Relaxed structures from a DFT study of N on O's site next to P on Si's site in ZrSiO4 (I41/amd)

They can include metastable forms, forms that only their symmetry keeps from distorting, and reference structures, such as a clean host or a free molecule. Many lattices were held, and may come from another functional. Learned potentials proposed many of the starting structures, and made any amorphous part.

A supercell with the defect (1 N, 119 O, 1 P, 29 Si and 30 Zr atoms, charge -1, net moment 1 μB), relaxed in HSE06:
180
Lattice="-9.9342 3.3114 -8.982 3.3114 9.9342 8.982 9.9342 -3.3114 -8.982" pbc="T T T"
O -0.003 0.439 -16.795
Si 0 1.655 -15.713
O -1.216 1.668 -14.642
O 1.225 1.66 -14.647
Zr -3.311 1.613 -14.214
O 3.335 -0.442 -13.813
O 0.003 3.755 -13.135
Zr -0.008 1.644 -12.709
O -4.544 1.679 -12.285
O -2.096 1.691 -12.295
O 2.102 1.669 -12.312
O 2.09 4.976 -11.638
Zr 6.631 -1.653 -11.225
Si -3.314 1.659 -11.226
Si 3.309 1.661 -11.227
Zr -0.005 4.985 -11.218
O 0.002 0.521 -10.829
O -6.629 2.863 -10.812
O 0.006 2.937 -10.779
O 3.306 2.882 -10.151
O 3.315 7.06 -10.151
O 3.319 0.451 -10.144
O -3.307 2.868 -10.135
Si 0.002 1.695 -9.733
Si 6.623 1.66 -9.73
Zr -3.311 4.967 -9.725
Zr 3.3 4.97 -9.719
O 5.404 -1.643 -9.324
O 7.843 -1.642 -9.316
O -5.402 4.947 -9.306
O -1.22 5.005 -9.286
O 1.215 5.007 -9.285
O 5.407 4.961 -9.317
O 5.405 1.667 -8.655
O 1.224 8.29 -8.658
O -1.214 1.673 -8.647
O 1.215 1.676 -8.643
Si 6.618 -1.637 -8.244
Zr -3.307 1.655 -8.234
Zr 3.312 1.653 -8.234
Si -6.622 4.958 -8.232
Si -0.003 5 -8.205
Zr 3.306 8.276 -8.23
O 3.312 -0.432 -7.813
O -3.305 3.747 -7.806
O 3.305 3.75 -7.813
O -3.326 6.179 -7.814
O 3.322 6.178 -7.814
O 6.617 -0.423 -7.17
O -6.621 3.742 -7.155
O 6.637 3.746 -7.164
O -6.62 6.176 -7.154
O 6.635 6.178 -7.171
O -0.004 3.762 -7.148
O -0.001 6.195 -7.097
Zr 6.623 1.644 -6.727
Zr 0.003 1.654 -6.747
Si -3.312 4.967 -6.732
Si 3.311 4.965 -6.729
Zr -0.003 8.326 -6.696
O -4.52 1.654 -6.323
O -2.089 1.652 -6.322
O 2.093 1.658 -6.315
O 4.527 1.663 -6.319
O 8.719 1.655 -6.317
O -2.12 8.245 -6.33
O -4.545 8.284 -6.316
O 2.108 8.251 -6.339
O 4.538 8.279 -6.331
O -4.529 4.964 -5.655
O -2.096 4.972 -5.651
O 2.091 4.963 -5.655
O 4.537 4.957 -5.665
O 8.718 4.967 -5.657
Si 3.317 8.276 -5.25
Si -3.304 1.654 -5.243
Si 3.312 1.661 -5.239
Si 9.933 1.653 -5.233
Zr 0.002 4.944 -5.222
Zr -6.63 4.962 -5.238
Zr 6.622 4.965 -5.244
Si -3.325 8.274 -5.245
O 0.003 0.435 -4.822
O 6.62 0.445 -4.822
O -0.002 2.866 -4.824
O 6.63 2.876 -4.817
O -6.628 7.063 -4.819
O 6.643 7.06 -4.835
N -0.024 9.477 -4.813
O -0.031 7.061 -4.707
O 3.308 0.438 -4.166
O -3.297 2.874 -4.169
O 3.315 2.873 -4.159
O 9.932 2.878 -4.162
O 3.32 7.041 -4.203
O -3.334 7.06 -4.162
O -3.329 9.491 -4.165
O 3.319 9.513 -4.206
P -0.038 8.317 -3.767
Si 0.005 1.649 -3.743
Si 6.625 1.653 -3.742
Zr -3.316 4.962 -3.742
Zr 3.317 4.98 -3.721
Zr 9.935 4.971 -3.739
Si -6.635 8.279 -3.743
Si 6.66 8.276 -3.747
O -1.223 4.95 -3.315
O 1.208 4.939 -3.325
O -5.403 4.968 -3.319
O 5.417 4.956 -3.331
O 7.845 4.97 -3.322
O 5.409 1.649 -2.661
O -1.21 1.655 -2.666
O 1.22 1.651 -2.666
O 7.838 1.661 -2.656
O -5.416 8.278 -2.664
O -1.225 8.255 -2.735
O 1.1 8.253 -2.714
O 5.486 8.279 -2.65
O 7.893 8.276 -2.688
Zr -3.345 8.277 -2.261
Zr 3.322 8.28 -2.264
Zr 3.315 1.644 -2.25
Si -0.002 4.961 -2.241
Si 6.626 4.965 -2.246
O 3.314 3.695 -1.807
O -3.311 3.757 -1.829
O 9.933 3.765 -1.824
O 3.306 6.105 -1.847
O -3.31 6.188 -1.829
O 9.94 6.191 -1.826
O -3.311 10.362 -1.83
O 0.002 3.747 -1.161
O 6.62 3.746 -1.169
O -0.007 6.181 -1.166
O 6.631 6.176 -1.164
O -0.007 10.364 -1.175
Zr 6.606 8.278 -0.77
Si -3.311 11.581 -0.753
Zr 0.003 1.652 -0.745
Si 3.31 4.93 -0.75
Si 9.934 4.979 -0.739
Zr 0.012 8.272 -0.744
O -2.093 8.273 -0.359
O 2.093 1.641 -0.324
O 2.068 8.277 -0.313
O 4.542 8.277 -0.297
O 2.092 4.945 0.336
O 4.523 4.949 0.337
O -2.092 4.966 0.327
O 8.713 4.976 0.33
O -4.527 11.582 0.324
O -2.092 11.586 0.324
Zr 6.624 4.968 0.748
Si -3.302 8.271 0.736
Si 3.304 8.277 0.743
Zr -0.001 4.961 0.753
O 0.002 2.871 1.168
O -0.009 7.06 1.168
O 6.628 7.058 1.169
O -0.007 9.493 1.167
O 3.297 7.06 1.828
O 9.933 7.074 1.801
O 3.3 9.495 1.827
Zr 3.307 4.965 2.239
Si -0.002 8.277 2.246
Si 6.62 8.28 2.239
Zr -3.31 11.585 2.24
O 1.214 4.968 2.667
O 1.216 8.277 3.322
O 5.398 8.278 3.315
O 7.828 8.286 3.326
Zr 3.31 8.276 3.736
O 3.303 6.185 4.165
O 0.016 10.37 4.813
Zr 6.628 8.279 5.231
O 2.096 8.279 5.658
O 4.53 8.275 5.656
Si 3.315 8.278 6.735
O 3.315 9.496 7.811
